Simulation summary

crystal & system & functional & remark & result \\
\hline
zircon-type ZrSiO$_4$ & nearest-neighbor H$_\text{i}$–V$_\text{O}$ pair, charge -2, spin 1/2, about C1 symmetry, nucleus: Zr with 1 H at 2.02 Å and 7 O at 2.11 to 2.33 Å, 3.15 Å from the atom with the most spin & r2SCAN on HSE06 geometries & - & N↑ − N↓ in the atom's Voronoi cell 0.200 electrons \\
gaseous W(CF3)F5 & name: pentafluoro(trifluoromethyl)tungsten & binary-encounter-Bethe (BEB) theory on G0W0 levels//ωB97X-D3(BJ) & not checked against measurements & total cross section for ionization by electron impact at 200 eV 13.5 Å²; total cross section for ionization by electron impact at 500 eV 9.09 Å²; total cross section for ionization by electron impact at 1000 eV 5.83 Å² \\
gaseous Ga(NH2)(NHtBu)2 & name: amidobis(tert-butylamido)gallium & ωB97M-V//ωB97X-D3(BJ) & not checked against measurements & ionization energy (adiabatic) 7.60 eV \\
encounter complex in the gas-phase protolytic reaction of Hf(CH$_3$O)(OH)$_3$ with H$_2$O yielding Hf(OH)$_4$ and CH$_3$OH & singlet state & PW6B95-D3(BJ)//ωB97X-D3(BJ) & not checked against measurements & ΔH(298 K) relative to separated reactants -44.4 kJ/mol \\